Simulation summary

At the PBE+D3(BJ) level, a neutral Te vacancy in W2S3Te (space group P3m1) (24-atom cell, from the pure elements) shows a formation energy of 1.57 eV. At the PBEsol level, neutral v_P (site 3 of 4) in Ga3Al2P4As (space group Cm, #8) (30-atom cell, from the pure elements) shows a formation energy of 3.97 eV. According to r²SCAN, neutral v_As in Al4P3As (space group P-4m2, #115) (under +1.5% of biaxial strain in the (001) plane, 32-atom cell, from the pure elements) (remark: doubtful: it includes the strain energy of another functional's geometry) has a formation energy of 4.77 eV. At the PBEsol level, a neutral Ba vacancy (site 1 of 3) in Ba3HfTi2O9 (space group Cm) (30-atom cell, from the pure elements) shows a formation energy of 8.78 eV. At the LDA level, neutral v_Pb in PbSnS2 (space group Amm2, #38) (24-atom cell, from the pure elements) (remark: doubtful: it includes the strain energy of another functional's geometry) shows a formation energy of 2.23 eV. At the PET-OMat-S (machine-learned potential) level, neutral H_i in cobalt ditelluride (CoTe2) (space group Pnnm, #58) (24-atom cell, Te-rich) shows a formation energy of 0.92 eV. According to PBE+D3, neutral v_Mg in calcium magnesium silicide (CaMgSi) (space group Pnma, #62) (24-atom cell, from the pure elements) (remark: doubtful: it includes the strain energy of another functional's geometry) has a formation energy of 2.03 eV. At the LDA level, neutral Na_i in elpasolite cesium sodium yttrium fluoride (30-atom cell, from the pure elements) (remark: doubtful: it includes the strain energy of another functional's geometry) shows a formation energy of 1.86 eV.